Computed values

| formula | space group | case | experiment | theory | remark | result |
|---|---|---|---|---|---|---|
| wurtzite CdTe | No. 186 | (11-20) face, d_slab = 4.6 Å | - | PET-OMat-S (machine-learned potential) | - | surface energy σ 0.1 J m⁻² |
| LiAg3Pd2H4 | No. 38 | - | - | PET-MAD-S 1.6 (machine-learned potential) | - | G_Hill 15.55 GPa; VRH-averaged elastic modulus E 43.59 GPa; Γ-point frequency of the computational cell's topmost phonon branch 1624 cm-1; Hill-averaged Poisson ratio 0.401; speed of sound (longitudinal, polycrystalline) 3.403 km s⁻¹; isotropic aggregate VS 1.383 km s⁻¹ |
| fluorite CdF2 | - | (111) face, d_slab = 12.7 Å | - | PBE | - | surface energy σ 0.3 J m⁻² |
| BiSbSe3 | No. 62 | (100) face, d_slab = 11.6 Å | - | r2SCAN | doubtful: the k-points may have missed a band edge, or a crossing of bands | electron affinity χ 4.3 eV |
| Na2PS3 | No. 12 | (110) face, d_slab = 16.7 Å | - | PBE | - | IP 5.0 eV |
| MgCd2SeTe2 | No. 156 | - | - | PBE | without LO-TO splitting | top zone-centre optical mode 241 cm-1 |
| CdSe | - | thin (110)-oriented layer, ~9 Å thick, outermost Se replaced by S | - | PBE | - | IP 5.8 eV |
| Se | No. 152 | - | band gap = 1.8 eV (grey (trigonal)) | LDA | - | calculated max. energy gap near EF 0.303 eV; calculated HOMO-LUMO energy gap ΔEHL 0.303 eV |
| CoNiSi4 | P4/mmm | (101) surface, 9.3 Å film | - | PBEsol | - | E_vac − EF 5.1 eV |
| MgZnRh4O8 | No. 216 | neutral Rh vacancy defect, 28-atom simulation cell | - | PBE | - | average outward movement of the atoms coordinating the defect site 0.173 Å; displacement d_max of the most displaced host atom 0.237 Å |
| AlBNP | No. 160 | neutral N vacancy defect, 28-atom simulation cell | - | optB88-vdW | - | net spin magnetisation per cell 1 Bohr magnetons; maximum local spin moment 0.216 Bohr magnetons |
| r-BN | No. 160 | 2D form, 4 monolayers | - | LDA | doubtful | IP 6.1 eV |
| 3R-WS2 | No. 160 | 2D form, 4 monolayers | - | vdW-DF | doubtful | electron affinity χ 4.2 eV |
| SnGe2Si2 | No. 8 | - | - | MS2 | doubtful: it includes the strain energy of another functional's geometry | formation energy 0.1 eV atom⁻¹ |
| 1T-SnSe2 | No. 164 | 2D form, 2 monolayers | SnSe2 (P-3m1): electron affinity = 5.18 eV (n-type) | PBE+D3(BJ) | - | electron affinity χ 5.3 eV |
| PtGa | No. 5 | - | - | PBEsol | doubtful: the k-mesh, or the interpolation on it, may be too coarse | average DOS within approximately ±0.4 eV of the Fermi level 0.323 states/eV per atom |
| Cd2SeTe | No. 156 | (11-20) face, d_slab = 4.5 Å | - | optB88-vdW | doubtful: it includes the strain energy of another functional's geometry | surface energy σ 0.3 J m⁻² |
| Li2NbBiO6 | No. 148 | (11-20) face, d_slab = 10.4 Å | - | HSE06@PBE | - | calculated lowest direct band-gap energy E_dir 2.496 eV |
| W2S3Te | No. 156 | neutral Cu at an interstitial site, 24-atom simulation cell | - | PBE0 | doubtful: the moment doesn't fit the electron count, so bands are partly filled on this k-mesh | calculated max. energy gap near EF 0.492 eV; calculated HOMO-LUMO energy gap ΔEHL 0.000 eV; net spin magnetisation per cell 0.500 Bohr magnetons; maximum local spin moment 0.082 Bohr magnetons |
| pyrite-type AuSb2 | - | Cu replacing Au, 1 out of 8 | - | PBEsol | - | average DOS within approximately ±0.4 eV of the Fermi level 0.402 states/eV per atom |
| BaCoNiAs2 | No. 119 | - | - | PET-OMat-S (machine-learned potential) | without LO-TO splitting | top zone-centre optical mode 247 cm-1 |
| MnGaGe | No. 129 | (100) face, d_slab = 5.9 Å | - | PBEsol | - | average DOS within approximately ±0.2 eV of the Fermi level 0.728 states/eV per atom; near-EF spin polarization -31.32 %; maximum local spin moment 3.006 Bohr magnetons |
| BiSb3Se2Te4 | Cm | - | - | HSE06 | doubtful: the step to a band edge, which was taken from another method's bands, may not hold here | calculated band-gap energy 0.0 eV |
| HfTi | No. 12 | - | - | r2SCAN | doubtful: it includes the strain energy of another functional's geometry | formation energy 0.0 eV atom⁻¹ |
| wurtzite GaSb | No. 186 | (10-10) face, d_slab = 14.9 Å | - | LAK | doubtful: it includes the strain energy of another functional's geometry | surface energy σ 0.5 J m⁻² |
| WMoO4 | No. 187 | - | - | PET-OMat-S+D3(BJ) (machine-learned potential) | - | G_Hill 62.14 GPa; VRH-averaged elastic modulus E 161.6 GPa; elastic modulus C11 543.8 GPa; elastic modulus C12 198.8 GPa; elastic modulus C13 8.05 GPa; elastic modulus C33 111.4 GPa |
| rutile MgF2 | - | neutral H at an interstitial site, F-rich limit, 24-atom supercell | - | SCAN | doubtful: it includes the strain energy of another functional's geometry | formation enthalpy 3.0 eV |
| WMo2 | Fmmm | (010) surface, 11.2 Å film | - | PBEsol | - | E_vac − EF 4.7 eV |
| TiIrSi2 | No. 26 | neutral Ti vacancy defect, 32-atom cell, μi = μi(pure element) | - | PET-OMat-S (machine-learned potential) | - | formation enthalpy 1.3 eV |
| CoCuAl2 | P4/mmm | (110) surface, 4.0 Å film | - | PBEsol | - | average distance from each atom to its closest neighbor 2.480 Å; slab thickness d between the centres of the outermost atoms 2.098 Å; smallest interatomic separation 2.455 Å |
| Ca2Au2Pb | No. 127 | (100) face, d_slab = 4.0 Å | - | LDA | - | E_vac − EF 3.3 eV |
| BiSb | R3m | (11-20) surface, 4.5 Å film | - | LAK | - | electron affinity χ 4.3 eV |